DFT results

crystal	space group	system	functional	remark	result
strontium metatantalate (SrTa<sub>2</sub>O<sub>6</sub>)	P-31m, no. 162	-	r²SCAN	doubtful	hole mass (harmonic mean over directions) 4.462 m_e
Ti<sub>6</sub>C<sub>5</sub>O	C2/m, no. 12	-	r²SCAN	-	lattice constant a 5.298 Å; lattice constant b 9.172 Å; lattice constant c 5.295 Å; density 4.977 g/cm³; mean distance to the nearest neighbour 2.127 Å; β of the conventional cell 109.6 °
Ni<sub>2</sub>TaIn	P4/mmm, no. 123	-	HSE06	without LO-TO splitting	highest zone-center phonon 221 cm-1
ZrVCu2Ga4	P4mm	+3% uniaxial strain along [100], other dimensions held	HSE06	-	calculated band gap 0.00 eV